Simulation summary

formula & space group & case & functional & remark & result & experimental value \\
\hline
intermetallic CoAgAl$_2$ & - & film, in (110) orientation,, ~8 Å thick, indexed on the ordered crystal's axes & WC & doubtful & spin polarisation near the Fermi level -8.14 % & - \\
thorium cobalt silicide ThCo$_2$Si$_2$ & No. 139 & - & GGA-PBEsol & doubtful: the average over energy may be far from the value at the Fermi level itself, and can even change the other way & spin polarisation near the Fermi level 17.19 % & - \\
intermetallic Ni$_3$Fe & - & film, in (111) orientation,, around 8 angstroms thick, outermost nickel swapped out for cobalt & GGA-PBEsol & doubtful & spin polarisation near the Fermi level -74.27 % & - \\
intermetallic CoFe & No. 65 & (010) facet, 8.1 Å thick layer & GGA-PBE & - & spin polarisation near the Fermi level -66.67 %; largest spin moment on one atom 2.905 μB & - \\
Fe3Si & Fm-3m & - & GGA-PBE & doubtful: the average over energy may be far from the value at the Fermi level itself, and can even change the other way & spin polarisation near the Fermi level 29.52 % & - \\
CrCo3O8 & R-3m & sheet, 1 layer & PBE+D3(BJ) & doubtful: differences from other cells or methods may come from unequal k-meshes, smearings or other settings & spin polarisation near the Fermi level -28.75 % & - \\
L12-ordered Fe$_3$Pt & - & (111) facet, 8.6 Å thick layer & GGA-PBE & - & spin polarisation near the Fermi level -76.82 %; largest spin moment on one atom 2.853 μB & - \\
intermetallic MnFe$_2$Ni$_9$ & No. 164 & (0001) facet, 6.1 Å thick layer & GGA-PBEsol & doubtful & spin polarisation near the Fermi level -47.30 % & - \\
copper chromium selenide CuCr$_2$Se$_4$ & No. 141 & - & BLYP & - & spin polarisation near the Fermi level 64.75 %; largest spin moment on one atom 2.744 μB & CuCr2Se4 (spinel, Fd-3m): ordered moment 2.8079 μB (for Cr, 4.2 K, B site) \\
Hf2ZrTiCl12 & P-31m & - & r2SCAN+D3(BJ) & doubtful: the k-mesh, or the interpolation on it, may be too coarse & spin polarisation near the Fermi level 64.81 %; largest spin moment on one atom 0.596 μB & - \\
L10 CoNi & - & (110) facet, 8.6 Å thick layer & GGA-PBEsol & doubtful & spin polarisation near the Fermi level -74.20 % & - \\
Sr2HfRuO6 & I4/m & neutral Sr vacancy, periodic cell with 30 atoms & MS2 & - & spin polarisation near the Fermi level -75.30 % & - \\